| Compound | Space group | Case | Method | Remark | Result |
|---|---|---|---|---|---|
| Si₂H₆* → SiH₃SiH₂* + H* on Ir(111) precovered with 7.8 Si/nm² | - | surface cell area 1.03 nm² | optB88-vdW//rev-vdW-DF2 | the same calculation in rev-vdW-DF2 missed its lab check on clean surfaces' barriers | activation barrier from the adsorbed reactant 0.37 eV; reverse activation barrier from the separately adsorbed products 1.39 eV; energy of the transition state relative to the gas-phase reactant -0.05 eV |
| the gas-phase ion-pair formation e⁻ + PtCl3 → PtCl2⁺ + Cl⁻ + e⁻ | - | - | CCSD(T)//ωB97X-D3(BJ) | not checked against measurements | thermochemical threshold energy at 0 K 8.90 eV |
| isolated slab with 8 metal-atom layers built from bulk ferroelectric Pca21 Hf₀.₅Zr₀.₅O₂ in the (110) orientation | - | P along c, Hf and Zr ordered on alternate planes, F substituted for 1 O per 37 Å² on each face, 2 F per O removed | r2SCAN+rVV10 | not checked against measurements | change from the bulk in the spacing between cation layers 1 and 2 (counted from the surface, mean of both faces) -6.3 %; change from the bulk in the spacing between cation layers 2 and 3 (counted from the surface, mean of both faces) 2.8 %; change from the bulk in the spacing between cation layers 3 and 4 (counted from the surface, mean of both faces) -1.2 %; change from the bulk in the spacing between cation layers 4 and 5 (counted from the surface, mean of both faces) 0.6 % |
| H-saturated Si(100)-(2×1) dimer surface, one H per dimer atom | - | reaction Si-H* + InMe3 → Si-InMe2* + CH4 (ligand exchange on a hydrogen-ended surface), 1.18 nm² surface cell | ωB97M-V//r2SCAN+rVV10 | not checked against measurements | adsorption energy before reaction (negative if bound) -0.52 eV; reaction energy (from the separated reactants to the separated products) -1.17 eV; reaction energy (from the separated reactants to the adsorbed products, before desorption) -1.38 eV; desorption energy of the gaseous product 0.22 eV |
| polar orthorhombic (Pca21) HfO₂ with Ca on 3.12% of the cation sites and compensating vacancies on 1.56% of the O sites | - | (001) thin film, in-plane biaxial strain -3%, one Hf₃₁CaO₆₃ quasirandom supercell, homogeneous ferroelectric switching along the Pbcm path in which O²⁻ penetrates the cation planes | r2SCAN+rVV10 | this method missed its lab check; real films switch at far lower fields | intrinsic coercive field from the path's steepest slope (forward) 21.3 MV/cm; intrinsic coercive field from the path's steepest slope (backward) 20.2 MV/cm |
| wurtzite GaN doped with 33.3% Y on the cation sites | - | (0001) film, 0% biaxial strain, one Ga₃₂Y₁₆N₄₈ SQS, single-domain | PBEsol | not checked against measurements | elastic constant C11 226 GPa; elastic constant C12 123 GPa; elastic constant C13 114 GPa; elastic constant C33 202 GPa; elastic constant C44 59 GPa |
| missing O atom with 2 H atoms added, near the boundary of amorphous HfO₂ on amorphous InGaZn₄O₇ | - | d_int = 0.2 Å (in a-HfO₂, from interface #1) | HSE06 | one site in one model; the defect moves or rebonds away from this site; a lower structure may be missing; the passivant doesn't stay bonded at the defect; not checked against measurements | binding energy (positive if bound) relative to 2 separate atoms of interstitial H 4.7 Å into the amorphous HfO2 (Fermi level at the VBM of amorphous InGaZn4O7) -1.83 eV; binding energy (positive if bound) relative to 2 separate atoms of interstitial H 4.7 Å into the amorphous HfO2 (Fermi level at mid-gap of amorphous InGaZn4O7) -1.83 eV; binding energy (positive if bound) relative to 2 separate atoms of interstitial H 4.7 Å into the amorphous HfO2 (Fermi level at the CBM of amorphous InGaZn4O7) -1.83 eV |
| beta-Si₃N₄ | - | (Hᵢ + C_N) complex, charge -1, spin 1/2, on the N site with 3 Si at a mean 1.74 Å, about Cs symmetry, nucleus: C with 1 H at 1.11 Å and 3 Si at 1.82 Å, part of the defect, 3.66 Å from the atom with the most spin | r2SCAN on HSE06 geometries | this charge is never the stable one; in a test radical the isotropic part was over 25% off the all-electron value | isotropic ¹³C hyperfine coupling a 0.82 MHz; axial ¹³C hyperfine coupling b (A∥ = a + 2b) 0.45 MHz |
| an O vacancy near the interface of monoclinic HfO2(001) on amorphous SiO2 | - | 1.5 Å into the monoclinic HfO2 from interface 1, at a site bonded to 3 Hf | HSE06 | one site in one model | net spin moment (charge state 0) 0.00 μB; shortest distance across the vacancy, Hf-Hf (charge state 0) 3.33 Å |
| α-quartz SiO₂ | - | (Fᵢ + Sn_Si) complex, charge -1, atom: O with 1 Si at 1.59 Å and 1 Sn at 1.96 Å, 2.0 Å from the defect | r2SCAN | - | Bader charge of O (ground state) -1.45 e; change in the Bader charge of O (from the perfect crystal) 0.17 e |
| amorphous InGaZnO4 (cooled at 3 K/ps) | - | O atom (bonded to 1 Ga and 3 Zn; 3.68 Å from the defect) at an O vacancy holding two H (charge 0; as two H on metals; the missing O was bonded to 2 In and 1 Zn; nearest metals In at 2.0 Å, In at 2.1 Å, Zn at 2.2 Å, Ga at 2.9 Å and Zn at 3.3 Å) | r2SCAN | not checked against measurements; a learned potential made the glass; with the core hole its sign may differ | initial-state O 1s binding-energy shift (relative to its element's mean in the defect-free film) 0.31 eV; initial-state O 1s binding-energy shift (relative to the same atom without the defect) 0.01 eV |
| gaseous Si(OSiMe3)4 | - | - | PBE0-D3(BJ) | - | dipole moment 0.47 D; HOMO energy -7.85 eV; calculated HOMO-LUMO gap 7.48 eV; zero-point energy 1221.9 kJ/mol; standard entropy at 298 K 924 J/(mol K); harmonic wavenumber of the strongest infrared band 1065 cm-1 |
| surface step CCHC(C)CHO* + O* → CCHC(C)CO* + OH* on the (10-11) face of ruthenium | - | - | harmonic transition-state theory on RPBE//rev-vdW-DF2 | - | log10 of the forward rate constant in s⁻¹ (200 °C, per site at unit coverages) -4.6; log10 of the forward rate constant in s⁻¹ (300 °C, per site at unit coverages) -1.6; log10 of the forward rate constant in s⁻¹ (400 °C, per site at unit coverages) 0.6; log10 of the backward rate constant in s⁻¹ (300 °C, per site at unit coverages) 3.0 |
| reaction C₃H₆⁺(g) → C₂H₃(g) + CH₃⁺(g) | - | parent molecule: propene | ωB97M-V//ωB97X-D3(BJ) | not checked against measurements | dissociation energy at 0 K 4.62 eV |
| a (111) superlattice of perovskite SrTiO3 and SrZrO3 | - | 2 and 2 cation planes in turn, stress-free, space group Pc, pseudocubic axes a ≤ b ≤ c, single domain at 0 K and fixed strain | r2SCAN+rVV10 with PBEsol's Born charges and ε∞ | this method missed its lab check; omits the quantum motion that keeps real SrTiO3 non-polar | mean static permittivity 124; static permittivity normal to the layers 78.8; static permittivity along a 121; static permittivity along b 125; static permittivity along c 125 |
| K in place of Pb at the head-to-tail 90° domain wall on (101) in tetragonal PbTiO3 | - | charge -1, defect at (0, 0, 0) of the non-polar parent's cell, one defect per 89 Å² of wall | PBEsol on r2SCAN+rVV10 geometries | not checked against measurements; the periodic cell distorts the wall's potential step; uncorrected for its images' field, which can attract the wall; a lower bound | highest overall climb for the wall to pass the defect (easier direction) 0.115 eV; highest overall climb for the wall to pass the defect (harder direction) 0.169 eV |
| pyrrole adsorbed on hydroxylated monoclinic HfO2(-111), with 2.3 terminal OH and 2.3 bridging OH per nm² | - | coverage 0.76 per nm², intact | HSE06-D3//r2SCAN+rVV10 | not checked against measurements | adsorption energy (negative if bound) -1.10 eV |
| GaN | #216 | 1/6[11-2](111) slip, glide set, on the plane adjacent to a pre-existing intrinsic stacking fault, as in twinning | r2SCAN | not checked against measurements | unstable stacking fault energy (relaxed only along the normal, relative to the perfect crystal) 1819 mJ/m²; fraction of the slip at the energy's maximum (relaxed only along the normal) 0.5; greatest restoring stress (relaxed only along the normal) 32.98 GPa; fault energy after the whole slip (relaxed only along the normal, relative to the perfect crystal) -54.7 mJ/m² |
| bimolecular gas-phase exchange TiI₄ + SiH₂Cl₂ → TiClI₃ + SiH₂ClI | - | - | PBE0-D3(BJ)//ωB97X-D3(BJ) | not checked against measurements | activation enthalpy at 298 K (from separated reactants, singlet path) 88.4 kJ/mol |
| gas-phase ligand exchange Cu(iPr-amd) + Al(CH3)2Cl → CuCl + Al(iPr-amd)(CH3)2 | - | iPr-amd: N,N'-diisopropylacetamidinate | transition-state theory with Eckart tunneling on ωB97M-V//ωB97X-D3(BJ) | not checked against measurements; in ωB97M-V at 300 °C it's limited by collisions, so only an upper bound; overstated, as the saddle lies below the reactants; the pair may be trapped as a complex | log10 of the reaction probability per collision (100 °C, high-pressure limit) 0.0; log10 of the reaction probability per collision (200 °C, high-pressure limit) 0.0; log10 of the reaction probability per collision (300 °C, high-pressure limit) 0.0; log10 of the reaction probability per collision (400 °C, high-pressure limit) 0.0 |
| AlN(10-10) with one NH₂ on each surface Al atom and one H on each surface N atom | - | N atom (in H4HfN2; bonded to 2 H and Hf; accepting an H bond from N; one of 2 alike) of the adsorbed product of the step N-H* + N-Hf(NH2)3* → (N)2Hf(NH2)2* + NH3 (earlier: HfCl4 binds at N-H and loses Cl as HCl, then NH3 replaces the grafted group's Cl with NH2, releasing HCl (three times)), θ = 1.08 nm⁻² | r2SCAN ΔSCF on r2SCAN+rVV10 geometries | its lab check passed, but had no case like this; the product may have lower forms | core-level N 1s binding energy (from the vacuum level of the adsorbate-free surface, calibrated to one measured line) 402.22 eV; core-level N 1s binding-energy shift (relative to the substrate's own line) 1.35 eV; initial-state part of the N 1s shift (relative to the substrate's own line) 0.47 eV; final-state (screening) part of the N 1s shift (relative to the substrate's own line) 0.88 eV |
| Au | Fm-3m | in shear on (001) along [100], other stresses relaxed | r2SCAN | - | distance between the Au-Au neighbours that the load stretches most (at 0% shear strain) 2.917 Å; distance between the Au-Au neighbours that the load stretches most (at 1.4% shear strain) 2.938 Å; distance between the Au-Au neighbours that the load stretches most (at 3.5% shear strain) 2.979 Å; distance between the Au-Au neighbours that the load stretches most (at 4.4% shear strain) 3.000 Å; distance between the Au-Au neighbours that the load stretches most (at 5.2% shear strain) 3.023 Å; distance between the Au-Au neighbours that the load stretches most (at 5.9% shear strain) 3.042 Å |
| an extra Ru atom in amorphous Ta2O5 | - | charge +3, mean over cells | r2SCAN+rVV10 on r2SCAN geometries | not checked against measurements; a learned potential made the glass; a lower path may be missing | barrier to migrate 10 Å from its lowest site 2.41 eV |
| elementary step CH₃CH₂CH₂CH* → CH₃CH₂CH₂C* + H* at the N/Ti-terminated (100) surface of TiN | - | - | rev-vdW-DF2 | this method missed its lab check | activation barrier from the adsorbed reactant 1.10 eV |
| monoclinic ZrO2 | P21/c | interstitial H, charge 0, spin 1/2, about C1 symmetry, nucleus: Zr with 7 O at 2.05 to 2.29 Å, 3.32 Å from the atom with the most spin | PBEsol on HSE06 geometries | hardly checked against measurements for such a metal; this charge is never the stable one; the orbital term is left out, and may be large; the isotropic part lacks core polarization | axial ⁹¹Zr hyperfine coupling b (A∥ = a + 2b) -1.96 MHz |
| adsorbed rhenium cluster of 2 atoms on graphene | - | not reacted with the substrate | rev-vdW-DF2 | the same calculation in r2SCAN+rVV10 missed its lab check | energy of the heaped or upright form less the flat-lying form -0.52 eV |
| gaseous ReO2(NMe2)⁺ | - | doublet, cation of: (dimethylamido)dioxorhenium | ωB97X-D3(BJ) | - | Re-O distance (center to ligand) 1.672 Å; Re-N distance 1.852 Å; N-Re-O angle 117 degrees; O-Re-O angle 119 degrees |
| TiSi | #62 | freestanding [010]-oriented nanowire, 0.85 nm in diameter,, 14-atom Ti₇Si₇ repeat unit | RPBE on rescaled r2SCAN geometries | - | largest atomic magnetic moment 1.32 μB; lowest atomic magnetic moment (negative if opposed to the largest) -0.02 μB; net sum of the atomic magnetic moments (per 14-atom cell) 3.07 μB |
| zinc-blende GeSi | #216 | point defect Sc_Ge, growth conditions chosen to minimise the dopant's formation energy, chemical potentials of -1.79 eV (Sc) and 0 eV (Ge) referenced to the elements | r2SCAN with HSE06 band edges | not checked against measurements | formation energy with Fermi level at valence band top (charge 0) 3.99 eV; formation energy with Fermi level at valence band top (charge -1) 4.49 eV; formation energy with Fermi level at valence band top (charge -2) 5.90 eV; formation energy with Fermi level in mid gap 3.94 eV |
| reaction MoHCp2* → MoH(Cp)* + (Cp)* on Mo(111) | - | - | optB88-vdW//rev-vdW-DF2 | this method puts whole depositions too far uphill | reaction energy (each species adsorbed separately) -0.66 eV |
| ZnO (wurtzite), In content 12.5% of cation sites, compensating cation vacancies 6.25% of cation sites | - | zero pressure, one Zn₃₉In₆O₄₈ SQS | HSE06 | not checked against measurements | lattice constant a 3.308 Å; lattice constant c 5.175 Å |
| C at the Σ7 (321)[-111] symmetric tilt grain boundary in bcc W | - | interstitial, 5.32 solute atoms per nm² | PBEsol + SOC + Landauer transport | the same calculation in r2SCAN missed its lab check on pure metals' clean boundaries; the solute changed the boundary's structure; may not be converged | specific resistance added to the clean boundary's 0.57 fΩ m²; specific resistance 1.85 fΩ m²; mean electron reflection probability 58.9 %; Landauer conductance per area 0.3188 ×10¹⁵ S/m² |